DFT results

## sublimation 1/2 Al2(C2H6NO)2(Et)4(s) → AlC6H16NO(g) (C2H6NO has SMILES NCC[O-]), molecular crystal, space group P21/c, 2 formula units per primitive cell
PBE0-D4//rev-vdW-DF2 results
remark: the same calculation in rev-vdW-DF2 missed its lab check on differences between like compounds
static-lattice sublimation energy: 146.4 kJ mol⁻¹
ΔH_sub(298 K): 141.1 kJ mol⁻¹

## antipolar orthorhombic (Pbca) HfO2 with Gd on 3.12% of the cation sites, Sc on 3.12% of the cation sites and compensating vacancies on 1.56% of the O sites, stress-free, one quasi-random Hf30GdScO63 cell
LDA results
remark: not checked against measurements
energy relative to the polar orthorhombic Pca2_1 phase: -12.0 meV per formula unit

## initially clean Ir(111) after adsorption of 5.2 H atoms per nm², reaction 1/2 H2(g) → H(surface), 0.76 nm² cell
rev-vdW-DF2//r²SCAN+rVV10 results
remark: r2SCAN+rVV10 missed its lab check
mean ΔE_rxn from zero up to this coverage: -0.48 eV
interval-averaged reaction energy (coverage from 3.9/nm² to the current coverage): -0.40 eV

## N2H4 adsorbed on Ru(10-15)
rev-vdW-DF2 results
remark: this method missed its lab check
adsorption energy, with more negative values meaning stronger binding: -2.04 eV
E_form using NH3 gas and H2 gas as references: -0.15 eV

## bond scission of adsorbed CH2CHCHCHCHCH that gives CH2CHCHCCHCH* and H* on copper (111)
optB88-vdW//rev-vdW-DF2 results
remark: the same calculation in rev-vdW-DF2 missed its lab check
E_a from the adsorbed reactant: 1.28 eV

## amorphous SiO2 with 4.1 OH per nm², tetrakis(dimethylamido)molybdenum adsorbed, 1.45 nm² cell
transition-state theory on HSE06-D3(BJ)//r²SCAN+rVV10 results
remark: not checked against measurements; one patch of a glass that a learned potential made; the slab has a lower form
Arrhenius E_a for molecular desorption at 250 °C: 1.34 eV
decadic logarithm of the molecular desorption rate constant in s⁻¹ at 150 °C: 3.7
decadic logarithm of the molecular desorption rate constant in s⁻¹ at 250 °C: 6.7
decadic logarithm of the molecular desorption rate constant in s⁻¹ at 350 °C: 8.8
decadic logarithm of the molecular desorption rate constant in s⁻¹ at 450 °C: 10.3

## monoclinic HfO2 (P21/c), W on Hf's site, charge +1, spin 1/2, about C1 symmetry, nucleus: W with 7 O at 1.91 to 2.21 Å, part of the defect and with the most spin
PBEsol on HSE06 geometries results
remark: transition-metal guests' couplings missed their lab check; much of the isotropic part may be the PAW potential's error; the PAW potential made test molecules' isotropic parts too large; the orbital term is left out, and may be large; the isotropic part lacks core polarization
¹⁸³W Fermi contact coupling a_iso: -109 MHz

## Au2InGa2 (P63/mmc), (0001) top surface, current along [11-20], single crystal with fully diffuse surfaces
r²SCAN + a Boltzmann size-effect model results
remark: not checked against measurements; its bulk resistivity comes from a calculation that missed its lab check
line resistivity at 295 K (5 nm CD, aspect ratio 1): 28.7 micro-ohm cm
line resistivity at 295 K (10 nm CD, aspect ratio 1): 19.0 micro-ohm cm
line resistivity at 295 K (20 nm CD, aspect ratio 1): 14.1 micro-ohm cm

## amorphous Si3N4 with surface densities of 4.3 NH2 and 4.3 NH per nm², (cyclopentadienyl)tris(dimethylamido)zirconium adsorbed, 1.16 nm² cell
transition-state theory on HSE06-D3(BJ)//r²SCAN+rVV10 results
remark: not checked against measurements; one patch of a glass that a learned potential made; the slab has a lower form
Arrhenius E_a for molecular desorption at 250 °C: 1.11 eV
decadic logarithm of the molecular desorption rate constant in s⁻¹ at 150 °C: 5.8
decadic logarithm of the molecular desorption rate constant in s⁻¹ at 250 °C: 8.4
decadic logarithm of the molecular desorption rate constant in s⁻¹ at 350 °C: 10.1
decadic logarithm of the molecular desorption rate constant in s⁻¹ at 450 °C: 11.3

## V_O-2H complex in a-InGaZnO with In:Ga:Zn = 1:3:6, mean over sites
HISS results
remark: a learned potential made the glass; not checked against measurements; a larger cell would probably lower r2SCAN's barrier at some sites
minimum activation barrier for one-step recombination of two metal-bound H into H2 at charge 0: 1.58 eV

## amorphous In-Ga-Zn oxide (In:Ga:Zn = 3:1:1), In atom (bonded to 6 O; 3.55 Å from the defect) at interstitial H (charge -1; as H on metal; nearest metals In at 1.7 Å, In at 2.1 Å, In at 3.1 Å, In at 3.5 Å and Ga at 4.0 Å)
r2SCAN results
remark: such values missed their lab check, which had only other elements; a learned potential made the glass; usually not the lowest form at this charge; includes a lasting rearrangement of the glass; the sign means little, as η is near 1
quadrupole coupling constant C_Q of ¹¹⁵In: -173 MHz
η_Q: 0.99

## OH-terminated disordered RuO2 layer on Ru(0001) at 3.8 OH/nm², modelling native ruthenium oxide, reaction MoCl5 → MoCl4* + Cl* at a full inhibitor layer of acetic acid (bound by AcOH + OH* → C2H3O2* + H2O; 3.8 per nm²), 1.57 nm² cell
rev-vdW-DF2//r²SCAN+rVV10 results
remark: not checked against measurements; its electronic state is in doubt; one patch of a glass that a learned potential made; other bonds change too
transition-state level, with the zero of energy at the separated reactants: -0.97 eV
TS energy on the inhibited surface relative to that on the uninhibited surface, each at its best site: 0.78 eV
reaction energy with the products still adsorbed, referenced to the separated reactants: -1.56 eV

## wurtzite AlN with 25% Sb on the cation sublattice, stress-free, one quasi-random Al36Sb12N48 cell
LDA results
ε_11^S (static, ⊥ c): 21.34
ε_zz (static, z ∥ c) at constant strain: 20.39

## 2×1-reconstructed clean Ge(001), reaction PH3(g) → PH2* + H* (dissociative adsorption) at the two atoms of one dimer (bare Ge and bare Ge), 2.56 nm² cell
r²SCAN+rVV10 results
remark: not checked against measurements
E_ads before reaction (negative = bound): -1.04 eV
product energy referenced to the separated reactants: -1.57 eV

## a-InGaZnO (In:Ga:Zn = 2:1:1), O atom (bonded to 1 In, 1 Ga and 2 Zn; 2.97 Å from the defect) at an O vacancy holding two H (charge +2; as one H on metal and a hydroxyl; the missing O was bonded to 2 In and 2 Zn; nearest metals Zn at 1.9 Å, In at 2.2 Å, In at 2.2 Å, Zn at 2.6 Å and Zn at 3.5 Å)
r2SCAN results
remark: not checked against measurements; a learned potential made the glass; without the cell's charged background, about 0.2 eV higher per unit of positive charge; with the core hole its sign may differ
initial-state O 1s core-level binding energy shift relative to the O average in the defect-free film: 0.01 eV
ΔE_B(O 1s, initial state) with respect to the same site in the defect-free cell: 0.19 eV

## bare Co(0001) slab, reaction Ru(EtCp)2 → Ru(EtCp)* + EtCp* (Ru(EtCp)2 = bis(ethylcyclopentadienyl)ruthenium) at a full inhibitor layer of acetylacetone (enol) (bound by Hacac → C5H7O2* + ½ H2; 2.7 per nm²), 1.47 nm² cell, gas at 10 Pa
transition-state theory on r²SCAN+rVV10 results
remark: not checked against measurements; from a constrained structure, not a true saddle; with estimated vibrations
log10 of the pre-exponential factor for the reaction from the adsorbed state in s⁻¹ at 250 °C: 13.1
log10(k/s⁻¹) from the adsorbed state at 250 °C: -38.0